Computed values

| formula | symmetry | theory | result | expt. |
|---|---|---|---|---|
| ternary skutterudite Co2Ge3Te3 | - | rev-vdW-DF2 | calculated minimum direct band gap 0.46 eV | band gap = 0.77 eV (n-type) |
| MgHgO2 | #194 | HSE06 hybrid DFT | calculated minimum direct band gap 3.46 eV; calculated E_gap with SO coupling 3.08 eV | - |
| Lu4Hf3Se12 | C2/m | HSE06 hybrid DFT | calculated minimum direct band gap 2.36 eV; calculated E_gap with SO coupling 1.59 eV | - |
| Ba2TiGeO6 | #225 | HSE06 hybrid DFT | calculated minimum direct band gap 4.24 eV; calculated E_gap with SO coupling 4.19 eV; D_calc 6.69 g/cm^3; energy relative to competing phases 102 meV per atom | - |
| K2Zn(N3)N | #10 | r²SCAN+rVV10 | calculated minimum direct band gap 1.26 eV | - |
| La3Zn3SbAs2O3 | #12 | HSE06 hybrid DFT | calculated minimum direct band gap 1.47 eV; calculated E_gap with SO coupling 1.26 eV; D_calc 6.33 g/cm^3; energy relative to competing phases 50 meV per atom | - |
| HfGe4O10 | Pnnm | HSE06 hybrid DFT | calculated minimum direct band gap 4.92 eV | - |
| CaAg3F6 | #65 | HSE06 hybrid DFT | calculated minimum direct band gap 1.53 eV | - |